First-principles data

- CsLiHgTe2 in I-4m2: DFT-LDA (remark: doubtful) static k value 13.5
- BeGa2SiN4 in I-42m: GGA-PBEsol static k value 9.7
- CsHgInCl6 in P312: GGA-PBEsol static k value 8.1
- RbUO3Cl in P2_1/m, +3% [100] uniaxial strain: r²SCAN static k value 9.9
- willemite-II Si3N4, +1.5% (001) biaxial strain: GGA-PBEsol static k value 9.6 [measured: unstrained Si3N4 (phase not stated): static permittivity = 7 (298 K)]
- Li4NCl in R-3m, +3% biaxial strain in the (10-10) plane: GGA-PBEsol static k value 10.5
- 21H-SiC in P3m1: r²SCAN static k value 9.9 [measured: SiC (phase not stated): static permittivity = 9.7 (substrate material)]
- CaIn2Se4 in P-42m: GGA-PBEsol (remark: doubtful) static k value 9.2
- CsTaCl6 in C2/m: GGA-PBEsol static k value 7.0
- NaH6PO6 in P212121: GGA-PBEsol static k value 6.3
- MgZnS2 in P-4m2, +1.5% (001) biaxial strain: GGA-PBEsol static k value 8.0
- InGeO3 in P-31m: GGA-PBEsol static k value 9.7
- Lu2S2Te in Immm: GGA-PBEsol static k value 15.8
- Mg4SSe2Te in Ama2: N12 static k value 7.6
- NaIrS2 in P-3m1: r2SCAN+D3(BJ) static k value 10.3
- Al3PAs2 in I-4m2: GGA-PBEsol static k value 11.2
- Ga3Al3P4As2 in P3m1: GGA-PBEsol static k value 12.2
- double perovskite Ba2MgUO6, +3% (111) biaxial strain: r²SCAN static k value 23.4
- LiNbRuGe in F-43m: GAM (remark: doubtful) static k value 40.1
- Ba2Ag2ZnO2S2 in I4/mmm: r2SCAN+D3(BJ) static k value 19.3
- scheelite-type KTcO4, +0.8% (001) biaxial strain: GGA-PBEsol static k value 5.9
- K2HfPoO6 in Fm-3m: GGA-PBEsol (remark: doubtful) static k value 21.2
- RbAuSe in Cmcm, +2% (001) biaxial strain: GGA-PBEsol static k value 8.6
- ReO3-type ScF3, -2% [110] uniaxial strain: GGA-PBEsol static k value 8.1
- Sc2GaAlN4 in I-4, uniaxial [110] strain of +3%, laterally clamped: r²SCAN static k value 11.6
- InAsO4 in C222_1: GGA-PBEsol (remark: doubtful: it relaxed to a cell whose proportions differ from the given one's by over 8%) static k value 7.7
- Ca2Nb2O7 in P2_1: r²SCAN static k value 36.1 [measured: static permittivity = 45 (monoclinic, constant strain, 33 component)]
- alpha-UCdO4, +4.5% (0001) biaxial strain, out-of-plane dimension fixed: GGA-PBEsol static k value 36.6
- CsIF2 in P6_3/mmc: GGA-PBEsol static k value 5.6
- Li6MoO6 in R-3: r²SCAN static k value 18.1
- MgCd2ZnS4 in P-42m: GAM static k value 9.4
- NbNO5 in P4/nmm: GGA-PBEsol static k value 38.1